First-principles data

| formula | symmetry | case | functional | ratio of coherences' conductivity κ<sub>C</sub> to total lattice thermal conductivity at 300 K (Boltzmann equation, machine-learned force field) [%] | Γ<sub>4ph</sub>/Γ<sub>total</sub> of heat-carrying modes (300 K, BTE, ML potential) [%] | phonon mean free path at 50% cumulative lattice thermal conductivity at 300 K (BTE, machine-learning potential) [nm] | lattice contribution to the a-axis thermal conductivity at 300 K (MLFF + BTE) [W m-1 K-1] | MLIP-based phonon thermal conductivity in the b direction at 300 K from Boltzmann transport theory [W m-1 K-1] | κ<sub>L</sub>,c(300 K) from MLIP + phonon BTE [W m-1 K-1] |
|---|---|---|---|---|---|---|---|---|---|
| TlAgZn<sub>2</sub>As<sub>2</sub>Se<sub>6</sub> | I222, No. 23 | temperature: 300 | Boltzmann equation in PET-MAD, on a structure that the potential relaxed and DFT didn't | 35.56 | 13.9 | 5.1 | 0.38 | 0.46 | 0.45 |
| Ca<sub>6</sub>GaN<sub>5</sub> | P6<sub>3</sub>/mcm, No. 193 | temperature: 300 | Boltzmann equation in PET-MAD, on a structure that the potential relaxed and DFT didn't | 16.98 | 16.3 | 9.1 | 3.32 | 3.32 | 3.47 |
| K<sub>3</sub>LiMg<sub>2</sub>Ge<sub>2</sub>O<sub>8</sub> | Pca2<sub>1</sub>, No. 29 | temperature: 300 | Boltzmann equation in PET-MAD, on a structure that the potential relaxed and DFT didn't | 46.00 | 14.0 | 12.1 | 1.24 | 1.19 | 1.75 |
| TiGe<sub>2</sub>O<sub>6</sub> | P4<sub>2</sub>/mnm, No. 136 | temperature: 300 | Boltzmann equation in PET-MAD, on a structure that the potential relaxed and DFT didn't | 4.00 | 4.0 | 50.9 | 17.79 | 17.79 | 23.95 |
| HgCd2ZnSe4 | P-4m2 | temperature: 300 | Boltzmann equation in PET-MAD, on a structure that the potential relaxed and DFT didn't | 8.08 | 25.7 | 9.1 | 1.44 | 1.44 | 0.79 |
| InGaO3 | P63/mmc | temperature: 300, grain: 20 | Boltzmann equation in PET-MAD, on a structure that the potential relaxed and DFT didn't | 1.34 | 4.1 | 90.1 | 24.57 | 24.57 | 18.06 |
| BaMg<sub>6</sub>Si<sub>2</sub>As<sub>2</sub> | R-3m, No. 166 | temperature: 300 | Boltzmann equation in PET-MAD, on a structure that the potential relaxed and DFT didn't | 3.51 | 6.6 | 20.6 | 5.07 | 5.07 | 2.29 |
| Li3Zr4Ni4In3Pb | R3m | temperature: 300 | Boltzmann equation in PET-OMat, on a structure that the potential relaxed and DFT didn't | 3.09 | 5.5 | 45.9 | 5.21 | 5.21 | 5.26 |
| HfS2 | P-3m1 | temperature: 300 | Boltzmann equation in PET-MAD, on a structure that the potential relaxed and DFT didn't | 1.00 | 13.0 | 80.3 | 16.47 | 16.47 | 0.69 |
| RbSr<sub>2</sub>I<sub>5</sub> | Cmcm, No. 63 | temperature: 300 | Boltzmann equation in PET-MAD, on a structure that the potential relaxed and DFT didn't | 19.00 | 17.7 | 7.9 | 0.74 | 0.21 | 0.37 |
| Mg<sub>4</sub>BeS<sub>5</sub> | I-4, No. 82 | temperature: 300 | Boltzmann equation in PET-MAD, on a structure that the potential relaxed and DFT didn't | 0.86 | 7.5 | 110.1 | 24.57 | 24.57 | 23.19 |
| ScGa3O3N2 | P63/mmc | temperature: 300 | Boltzmann equation in PET-MAD, on a structure that the potential relaxed and DFT didn't | 1.63 | 5.2 | 66.0 | 28.75 | 28.75 | 15.64 |
| calcium nitride | C2/m, No. 12 | temperature: 300 | Boltzmann equation in PET-MAD, on a structure that the potential relaxed and DFT didn't | 23.61 | 12.7 | 7.4 | 3.09 | 3.64 | 2.50 |
| Nd4Hf3O12 | R-3 | temperature: 300 | Boltzmann equation in PET-OMat, on a structure that the potential relaxed and DFT didn't | 26.86 | 13.9 | 8.6 | 2.72 | 2.72 | 1.66 |
| ZrSn<sub>2</sub>O<sub>6</sub> | P4<sub>2</sub>/mnm, No. 136 | temperature: 300 | Boltzmann equation in PET-MAD, on a structure that the potential relaxed and DFT didn't | 2.00 | 4.0 | 68.2 | 24.57 | 24.57 | 28.14 |
| ZrIrP | F-43m, No. 216 | temperature: 300 | Boltzmann equation in PET-MAD, on a structure that the potential relaxed and DFT didn't | 1.24 | 5.1 | 56.5 | 6.80 | 6.80 | 6.80 |